Calculated properties

Formula & Symmetry & Method & Formation enthalpy [eV/atom] \\
\hline
Cs₂Mg₂O₁₂RhSb₃ & #2 & r²SCAN & -1.87 \\
AgGa₁₅La₈O₃₆ & #3 & r2SCANh & -2.54 \\